crystal & symmetry & theory & mean electron effective mass [m_e] \\
\hline
cubic NaAg₃ZrSe₄ & P4̄3m & DFT-LDA & 0.25 \\
trigonal Ba₂SF₂ & P3̄m1 & r2SCAN meta-GGA & 0.82 \\